Simulation summary

Compound  System  Functional  Remark  Result
bare AlN(10-10)  C atom (in C6H18HfN3; bonded to 3 H and N; C-N 1.48 Å; one of 5 alike) of the adsorbed product of the step Hf(NMe2)4 → Hf(NMe2)3* + NMe2*, coverage 1.08 per nm²  HSE06 ΔSCF on r2SCAN+rVV10 geometries  not checked against measurements; the product may have lower forms  core-level C 1s binding-energy shift (relative to C bonded to 3 H and N in gaseous Hf(NMe2)4) -0.16 eV
Ru(0001) with one fcc-bound H atom per top-layer Ru atom  C atom (in C3H7O; bonded to H, O and 2 C) of reacted acetone (turned into C3H7O (with H from the slab, on Ru)), adsorbed at a surface density of 0.99 × 10¹⁴ per cm²  PBEsol ΔSCF on r2SCAN+rVV10 geometries  not checked against measurements; other products may be lower  core-level C 1s binding-energy shift (relative to C bonded to O and 2 C in gaseous acetone, after adding the adsorbate-free surface's work function) -2.51 eV
distorted cubic TaN(100) without adsorbates  C atom (bonded to 3 H and Si; one of 3 alike) of intact adsorbed SiMe3(NMe2), adsorbed at a surface density of 0.65 × 10¹⁴ per cm²  r2SCAN ΔSCF on r2SCAN+rVV10 geometries  not checked against measurements; the thin slab distorts; the surface is metastable, as it has a lower form; the slab is probably too thin, so it may be 0.4 eV off; at best metastable, as a reacted form is lower; the hole is probably overscreened in this small cell  core-level C 1s binding-energy shift (relative to C bonded to 3 H and Si in gaseous SiMe3(NMe2), after adding the adsorbate-free surface's work function) -0.91 eV; final-state (screening) part of the C 1s shift (relative to C bonded to 3 H and Si in gaseous SiMe3(NMe2), after adding the adsorbate-free surface's work function) -2.31 eV
clean Al(111)  C atom (in C2H6Ga; bonded to 3 H and Ga; one of 2 alike) of reacted GaMe3 (split into C2H6Ga (on Al) and CH3 (on Al)), adsorbed at a surface density of 0.91 × 10¹⁴ per cm²  r2SCAN ΔSCF on r2SCAN+rVV10 geometries  not checked against measurements; other products may be lower  core-level C 1s binding-energy shift (relative to C bonded to 3 H and Ga in gaseous GaMe3, after adding the adsorbate-free surface's work function) -2.10 eV; initial-state part of the C 1s shift (relative to C bonded to 3 H and Ga in gaseous GaMe3, after adding the adsorbate-free surface's work function) 0.31 eV; final-state (screening) part of the C 1s shift (relative to C bonded to 3 H and Ga in gaseous GaMe3, after adding the adsorbate-free surface's work function) -2.41 eV
clean Cu(111)  C atom (bonded to 2 H, N and C; one of 2 alike) of intact adsorbed ethylenediamine, adsorbed at a surface density of 1.14 × 10¹⁴ per cm²  RPBE ΔSCF on r2SCAN+rVV10 geometries  not checked against measurements; the hole is probably overscreened in this small cell  core-level C 1s binding-energy shift (relative to C bonded to 2 H, N and C in gaseous ethylenediamine, after adding the adsorbate-free surface's work function) 0.02 eV
clean CoSi₂(111) surface with Si–Co–Si trilayer termination  C atom (bonded to 3 H and N; one of 6 alike) of intact adsorbed HfCp(NMe2)3, adsorbed at a surface density of 0.91 × 10¹⁴ per cm²  r2SCAN ΔSCF on r2SCAN+rVV10 geometries  not checked against measurements  core-level C 1s binding-energy shift (relative to C bonded to 3 H and N in gaseous HfCp(NMe2)3, after adding the adsorbate-free surface's work function) 0.16 eV; initial-state part of the C 1s shift (relative to C bonded to 3 H and N in gaseous HfCp(NMe2)3, after adding the adsorbate-free surface's work function) 2.25 eV; final-state (screening) part of the C 1s shift (relative to C bonded to 3 H and N in gaseous HfCp(NMe2)3, after adding the adsorbate-free surface's work function) -2.09 eV
hydroxylated monoclinic HfO2(-111), with 2.3 terminal OH and 2.3 bridging OH per nm²  C atom (bonded to 2 H and 2 C; one of 2 alike) of intact adsorbed butanal, coverage 0.76 per nm²  HSE06 ΔSCF on r2SCAN+rVV10 geometries  not checked against measurements; a bond of the surface opens  core-level C 1s binding-energy shift (relative to C bonded to 2 H and 2 C in gaseous butanal, 1.52 and 1.52 Å from its heavy neighbours) -1.19 eV
clean Rh(111)  C atom (bonded to 3 H and Si; C-Si 1.87 Å; one of 3 alike) of intact adsorbed SiMe4, adsorbed at a surface density of 1.01 × 10¹⁴ per cm²  RPBE ΔSCF on r2SCAN+rVV10 geometries  not checked against measurements; the hole is probably overscreened in this small cell; a charge-transfer final state, so the main line may lie higher  core-level C 1s binding-energy shift (relative to C bonded to 3 H and Si in gaseous SiMe4, after adding the adsorbate-free surface's work function) -0.25 eV
clean Mo(110)  C atom (in C5H4; bonded to H and 2 C, and to Mo of the surface; one of 2 alike) of the adsorbed product of the step C5H5* → C5H4* + H* (earlier: Cp is adsorbed alone), adsorbed at a surface density of 0.89 × 10¹⁴ per cm²  r2SCAN ΔSCF on r2SCAN+rVV10 geometries  not checked against measurements; the product may have lower forms  core-level C 1s binding-energy shift (relative to C bonded to H and 2 C in gaseous CpH, 1.35 and 1.46 Å from its heavy neighbours, after adding the adsorbate-free surface's work function) -1.04 eV; initial-state part of the C 1s shift (relative to C bonded to H and 2 C in gaseous CpH, 1.35 and 1.46 Å from its heavy neighbours, after adding the adsorbate-free surface's work function) 2.02 eV; final-state (screening) part of the C 1s shift (relative to C bonded to H and 2 C in gaseous CpH, 1.35 and 1.46 Å from its heavy neighbours, after adding the adsorbate-free surface's work function) -3.06 eV
non-crystalline SiO₂ carrying 4.1 OH per nm² of surface  C atom (in a molecule with no bond to the surface; bonded to 2 H, O and C; one of 4 alike) of intact adsorbed Si(OEt)4, adsorbed at a surface density of 0.69 × 10¹⁴ per cm²  HSE06 ΔSCF on r2SCAN+rVV10 geometries  not checked against measurements; one small patch, and a learned potential made the glass; the surface is metastable, as it has a lower form  core-level C 1s binding-energy shift (relative to C bonded to 2 H, O and C in gaseous Si(OEt)4) 0.22 eV
clean GaAs(110)  C atom (in C2H5Zn; bonded to 3 H and C) of reacted ZnEt2 (split into C2H5Zn (on As) and C2H5 (on Ga)), adsorbed at a surface density of 0.74 × 10¹⁴ per cm²  r2SCAN ΔSCF on r2SCAN+rVV10 geometries  not checked against measurements; other products may be lower  core-level C 1s binding-energy shift (relative to C bonded to 3 H and C in gaseous ZnEt2) -1.03 eV; initial-state part of the C 1s shift (relative to C bonded to 3 H and C in gaseous ZnEt2) 0.58 eV; final-state (screening) part of the C 1s shift (relative to C bonded to 3 H and C in gaseous ZnEt2) -1.61 eV
bare α-Al2O3(0001)  C atom (in C9H24HfN3; bonded to 3 H and N; one of 3 alike) of the adsorbed product of the step Hf(NEtMe)4 → Hf(NEtMe)3* + NEtMe*, coverage 0.73 per nm²  HSE06 ΔSCF on r2SCAN+rVV10 geometries  not checked against measurements; the product may have lower forms  core-level C 1s binding-energy shift (relative to C bonded to 3 H and N in gaseous Hf(NEtMe)4) -0.32 eV
Si₃N₄(0001) (β phase, NH₂: 6.0 nm⁻², NH: 6.0 nm⁻²)  C atom (bonded to 2 H, O and C; one of 4 alike) of intact adsorbed Hf(OEt)4, adsorbed at a surface density of 0.67 × 10¹⁴ per cm²  HSE06 ΔSCF on r2SCAN+rVV10 geometries  not checked against measurements  core-level C 1s binding-energy shift (relative to C bonded to 2 H, O and C in gaseous Hf(OEt)4) -1.48 eV
non-crystalline InGaZnO₄ carrying 6.9 OH per nm² of surface  C atom (bonded to 3 H and C; one of 2 alike) of intact adsorbed AlMe2(OiPr), adsorbed at a surface density of 0.86 × 10¹⁴ per cm²  HSE06 ΔSCF on r2SCAN+rVV10 geometries  not checked against measurements; one small patch, and a learned potential made the glass; the surface is metastable, as it has a lower form; a bond of the surface opens  core-level C 1s binding-energy shift (relative to C bonded to 3 H and C in gaseous AlMe2(OiPr)) -0.83 eV
clean RuAl(110)  C atom (in C14H17Ru; bonded to 3 H and C; one of 2 alike) of reacted Ru(EtCp)2 (split into C14H17Ru (on Al and Ru) and H (on Ru)), adsorbed at a surface density of 1.00 × 10¹⁴ per cm²  r2SCAN ΔSCF on r2SCAN+rVV10 geometries  not checked against measurements; other products may be lower; the hole is probably overscreened in this small cell  core-level C 1s binding-energy shift (relative to C bonded to 3 H and C in gaseous Ru(EtCp)2, after adding the adsorbate-free surface's work function) -0.35 eV; final-state (screening) part of the C 1s shift (relative to C bonded to 3 H and C in gaseous Ru(EtCp)2, after adding the adsorbate-free surface's work function) -1.65 eV
(2×2)-O_fcc/Ir(111) at θ_O = 0.25  C atom (bonded to 3 H and Si; one of 3 alike) of intact adsorbed SiHMe3, adsorbed at a surface density of 0.98 × 10¹⁴ per cm²  PBEsol ΔSCF on r2SCAN+rVV10 geometries  not checked against measurements; at best metastable, as a reacted form is lower  core-level C 1s binding-energy shift (relative to C bonded to 3 H and Si in gaseous SiHMe3, after adding the adsorbate-free surface's work function) -0.43 eV
TiN(111), with a full layer of O in the places of the next N, and H on one O in three  C atom (in C6H19N2Si, which has no bond to the surface; bonded to 3 H and N; C-N 1.49 Å; one of 3 alike) of reacted SiMe2(NMe2)2 (turned into C6H19N2Si (with H from the slab, with no bond to the surface)), coverage 1.08 per nm²  r2SCAN ΔSCF on r2SCAN+rVV10 geometries  not checked against measurements; an idealized termination; other products may be lower; the hole is probably overscreened in this small cell; a charge-transfer final state, so the main line may lie higher  core-level C 1s binding-energy shift (relative to C bonded to 3 H and N in gaseous SiMe2(NMe2)2, after adding the adsorbate-free surface's work function) 0.00 eV; final-state (screening) part of the C 1s shift (relative to C bonded to 3 H and N in gaseous SiMe2(NMe2)2, after adding the adsorbate-free surface's work function) -1.56 eV
clean Co(0001)  C atom (bonded to 3 H and Si; one of 2 alike) of intact adsorbed SiMe2(NMe2)2, adsorbed at a surface density of 1.19 × 10¹⁴ per cm²  r2SCAN ΔSCF on r2SCAN+rVV10 geometries  not checked against measurements; the hole is probably overscreened in this small cell  core-level C 1s binding-energy shift (relative to C bonded to 3 H and Si in gaseous SiMe2(NMe2)2, after adding the adsorbate-free surface's work function) 0.10 eV; final-state (screening) part of the C 1s shift (relative to C bonded to 3 H and Si in gaseous SiMe2(NMe2)2, after adding the adsorbate-free surface's work function) -1.98 eV
bare W(110)  C atom (in C8H10O2Ru; bonded to O and Ru, and to 2 W of the surface) of the adsorbed product of the step Ru(dmbd)(CO)3 → Ru(dmbd)(CO)2* + CO* (dmbd = 2,3-dimethylbutadiene), coverage 0.88 per nm²  RPBE ΔSCF on r2SCAN+rVV10 geometries  not checked against measurements; the product may have lower forms  core-level C 1s binding-energy shift (relative to C bonded to O and Ru in gaseous Ru(dmbd)(CO)3, after adding the adsorbate-free surface's work function) -3.04 eV
hydroxylated (001) face of anatase-phase TiO₂ bearing 4.7 terminal OH groups per square nanometer  C atom (in C5H16NSi, which has no bond to the surface; bonded to 3 H and Si; C-Si 1.86 Å) of reacted SiMe3(NMe2) (turned into C5H16NSi (with H from the slab, with no bond to the surface)), adsorbed at a surface density of 0.78 × 10¹⁴ per cm²  r2SCAN ΔSCF on r2SCAN+rVV10 geometries  not checked against measurements; the real surface's full reconstruction is left out; other products may be lower  core-level C 1s binding-energy shift (relative to C bonded to 3 H and Si in gaseous SiMe3(NMe2)) 1.42 eV; initial-state part of the C 1s shift (relative to C bonded to 3 H and Si in gaseous SiMe3(NMe2)) 2.18 eV; final-state (screening) part of the C 1s shift (relative to C bonded to 3 H and Si in gaseous SiMe3(NMe2)) -0.76 eV
Al₂O₃/4H-SiC(0001)  C atom (bonded to 3 Si at 1.82 to 1.85 Å and 1 Al at 2.33 Å; 0.0 Å from the defect's centre; 0.9 Å into the 4H-SiC from the interface at the C face (000-1) of 4H-SiC) at a C dangling bond (backed by three Si) (charge -1; 0.9 Å into the 4H-SiC from the interface at the C face (000-1) of 4H-SiC) in a stack  r2SCAN ΔSCF on HSE06 geometries  atoms' shifts narrowly missed their lab check; one small model of the interface  core-level C 1s binding-energy shift (relative to the same atom without the defect) -1.45 eV
bare, unpassivated (-111) surface of the monoclinic polymorph of ZrO₂  C atom (bonded to 3 H and Si; one of 3 alike) of intact adsorbed SiMe3(NMe2), adsorbed at a surface density of 0.75 × 10¹⁴ per cm²  r2SCAN ΔSCF on r2SCAN+rVV10 geometries  not checked against measurements  core-level C 1s binding-energy shift (relative to C bonded to 3 H and Si in gaseous SiMe3(NMe2)) 0.21 eV; initial-state part of the C 1s shift (relative to C bonded to 3 H and Si in gaseous SiMe3(NMe2)) 1.08 eV; final-state (screening) part of the C 1s shift (relative to C bonded to 3 H and Si in gaseous SiMe3(NMe2)) -0.87 eV
Si₀.₅Ge₀.₅(100)(2×1) surface with one hydrogen atom bonded to each end of every dimer  C atom (in C7H7O; bonded to 2 H, O and C) of reacted benzaldehyde (turned into C7H7O (with H from the slab, on Si)), adsorbed at a surface density of 0.82 × 10¹⁴ per cm²  PBEsol ΔSCF on r2SCAN+rVV10 geometries  not checked against measurements; one random arrangement of the alloy; other products may be lower  core-level C 1s binding-energy shift (relative to C bonded to H, O and C in gaseous benzaldehyde) -1.93 eV
bare NiSi(010), in the setting Pnma, whose b is the shortest axis  C atom (in C5CrO5; bonded to O and Cr; one of 4 alike) of reacted Cr(CO)6 (split into C5CrO5 (on Ni and Si) and CO (on Ni)), coverage 0.89 per nm²  r2SCAN ΔSCF on r2SCAN+rVV10 geometries  not checked against measurements; the thin slab distorts; the surface is metastable, as it has a lower form; other products may be lower  core-level C 1s binding-energy shift (relative to C bonded to O and Cr in gaseous Cr(CO)6, after adding the adsorbate-free surface's work function) -2.58 eV; initial-state part of the C 1s shift (relative to C bonded to O and Cr in gaseous Cr(CO)6, after adding the adsorbate-free surface's work function) -0.10 eV; final-state (screening) part of the C 1s shift (relative to C bonded to O and Cr in gaseous Cr(CO)6, after adding the adsorbate-free surface's work function) -2.48 eV